First-principles data

r2SCAN+rVV10 predicts that a surface Ru atom (bonded to 9 Ru, and to Cl of the adsorbate; level with the adsorbate-free surface's top heavy atom; one of 6 alike) beside reacted WCl5 (split into Cl3W (on Ru) and 2 × Cl (on Ru)) on uncovered (0001) face of ruthenium (coverage = 0.99/nm2) (remark: other products may be lower) has a length of the shortest ruthenium–ruthenium bond of 2.56 angstrom, an upper end of the Ru–Ru bond-length range of 2.74 angstrom and a d(Ru–Cl_ads) of 2.51 angstrom.